Mn3Ir(10-10) surface [P63/mmc, #194], 4.4 Å thick layer
functional: LDA
remark: doubtful
electronic DOS in a window of about ±0.2 eV centered on the Fermi energy: 1.436 states/eV per atom

bcc W(1 1 1) surface, 14.6 Å thick layer
functional: WC
electronic DOS in a window of about ±0.2 eV centered on the Fermi energy: 0.434 states/eV per atom

PtCdPb, slab cut parallel to the (110) plane, approx. thickness 9 Å, Ag instead of the outermost Cd
functional: PBE
remark: doubtful
electronic DOS in a window of about ±0.2 eV centered on the Fermi energy: 0.481 states/eV per atom

WMo4(0 1 0) surface [Fmmm, #69], 4.4 Å thick layer
functional: PBEsol
electronic DOS in a window of about ±0.2 eV centered on the Fermi energy: 0.985 states/eV per atom

TiNiSi2(1 0 0) surface [Pmn21, #31], 7.6 Å thick layer
functional: LDA
electronic DOS in a window of about ±0.2 eV centered on the Fermi energy: 0.455 states/eV per atom

rock-salt YS [Fm-3m], (001) surface, 8.3 Å film
functional: PBE
electronic DOS in a window of about ±0.2 eV centered on the Fermi energy: 0.343 states/eV per atom

α-AgF2 [Pbca, #61], two-dimensional (2D) nanosheet, 1-layer
functional: r2SCAN+D3(BJ)
electronic DOS in a window of about ±0.2 eV centered on the Fermi energy: 0.774 states/eV per atom

B2 CoGa(1 1 0) surface, 12.2 Å thick layer
functional: r2SCAN+rVV10
electronic DOS in a window of about ±0.2 eV centered on the Fermi energy: 0.552 states/eV per atom

Al(1 1 0) surface [Fm-3m, #225], 14.2 Å thick layer
functional: PBE
electronic DOS in a window of about ±0.2 eV centered on the Fermi energy: 0.428 states/eV per atom

NbMoSi4 [Cmmm]
functional: PBEsol
electronic DOS in a window of about ±0.2 eV centered on the Fermi energy: 0.286 states/eV per atom

Al3Ag(1 1 1) surface [Pm-3m, #221], 4.7 Å thick layer
functional: PBE+D3
electronic DOS in a window of about ±0.2 eV centered on the Fermi energy: 0.655 states/eV per atom

CeNi2B2C [I4/mmm, #139]
functional: r²SCAN
electronic DOS in a window of about ±0.2 eV centered on the Fermi energy: 0.900 states/eV per atom

HfZr2CN2(10-10) surface [P-3m1, #164], 5.6 Å thick layer
functional: PBEsol
electronic DOS in a window of about ±0.2 eV centered on the Fermi energy: 0.555 states/eV per atom

WGeSi [C2/m], (100) surface, 16.0 Å film
functional: PBEsol
electronic DOS in a window of about ±0.2 eV centered on the Fermi energy: 0.519 states/eV per atom

Si2CGe(11-20) surface [R3m, #160], 10.0 Å thick layer
functional: PBE
electronic DOS in a window of about ±0.2 eV centered on the Fermi energy: 0.309 states/eV per atom

AuCu3-type LaBi3(1 1 1) surface, 11.6 Å thick layer
functional: r²SCAN
electronic DOS in a window of about ±0.2 eV centered on the Fermi energy: 0.610 states/eV per atom

CaAl2C2 [P2/m, #10]
functional: RPBE
electronic DOS in a window of about ±0.2 eV centered on the Fermi energy: 0.274 states/eV per atom

B11 ZrAg [P4/nmm], (001) surface, 6.5 Å film
functional: PBEsol
electronic DOS in a window of about ±0.2 eV centered on the Fermi energy: 2.078 states/eV per atom

ZrVP(1 0 0) surface [Pnma, #62], 9.8 Å thick layer
functional: PBEsol
electronic DOS in a window of about ±0.2 eV centered on the Fermi energy: 0.697 states/eV per atom

PtPd5Si3(0 1 0) surface [Amm2, #38], 5.6 Å thick layer
functional: PBE
remark: doubtful: the k-mesh, or the interpolation on it, may be too coarse
electronic DOS in a window of about ±0.2 eV centered on the Fermi energy: 0.295 states/eV per atom

AlCu3, slab cut parallel to the (111) plane, approx. thickness 8 Å, Fe instead of the outermost Al
functional: revPBE
remark: doubtful
electronic DOS in a window of about ±0.2 eV centered on the Fermi energy: 0.784 states/eV per atom

C11b MoGe2(1 1 0) surface, 7.1 Å thick layer
functional: PBEsol
electronic DOS in a window of about ±0.2 eV centered on the Fermi energy: 0.772 states/eV per atom

CoCu2 [I4/mmm, #139]
functional: PBE
electronic DOS in a window of about ±0.2 eV centered on the Fermi energy: 0.795 states/eV per atom
average band velocity magnitude at E_F: 3.609 10⁵ m/s
spin polarization near the Fermi level: -61.05 %
maximum local spin moment: 1.598 Bohr magnetons

WMoGe2, (10-10) film, about 8 Å thick
functional: r²SCAN
electronic DOS in a window of about ±0.2 eV centered on the Fermi energy: 0.658 states/eV per atom